{"compound": "T′-CuNd₂O₄", "space_group": "I4/mmm, No. 139", "method": "DFT (r2SCAN)", "total magnetic moment μ_tot excluding 4f electrons [μB per formula unit]": 0.00}